DFT results

V3Fe5 [R32], lattice fixed to that of Mn3Fe5 / PET-OMat-S (machine-learned potential) / lowest optical phonon at the zone centre (negative if imaginary) 148.4 cm⁻¹
GaAlNSb [Cc] / HSE06 / formation energy -0.32 eV/atom
ZrSc7Bi4 [I-42m] / PBEsol / elastic constant C33 158.5 GPa / elastic constant C44 27.81 GPa / Poisson's ratio (Hill average) 0.293 / longitudinal speed of sound in a polycrystal 4.090 km/s / transverse speed of sound in a polycrystal 2.214 km/s / elastic Debye temperature 256.1 K
CaMgBiBr [R-3m] / rVV10 / formation energy -1.19 eV/atom
MnAlF5 [Immm], +2.4% (100) biaxial strain, out-of-plane dimension fixed / LDA / largest spin moment on one atom 4.571 μB [lab value: unstrained MnAlF5 (phase not stated): ordered moment = 4.05 μB (for Mn, 1.2 K)]
Ag2CuSnS4 [I-4] / r2SCAN / resistivity from phonons at 300 K (in the basal plane) 57.41 μΩ cm / resistivity from phonons at 300 K (along c) 60.35 μΩ cm / electron-phonon coupling constant λ 0.300 / electrons' mean free path at 300 K 5.061 nm
BaGa2Sn3 [P6/mmm] / r2SCAN (remark: doubtful) / density of states within about 0.2 eV of the Fermi level 0.426 states/eV per atom
Ag4Pd4Ge [I4/mmm] / optB88-vdW (remark: doubtful: it includes the strain energy of another functional's geometry) / formation energy -0.08 eV/atom
CaYCd2 [Fm-3m] / HSE06 / density of states within about 0.2 eV of the Fermi level 0.482 states/eV per atom / mean Fermi velocity 7.267 10⁵ m/s
AcKSe2 [R-3m] / PBEsol / volume 33.5 Å³/atom
TaNbSi3C5 [P3m1], under 3 GPa pressure / HSE06 / volume 11.7 Å³/atom
PbSi6C [P3m1] / HSE06 / formation energy 0.51 eV/atom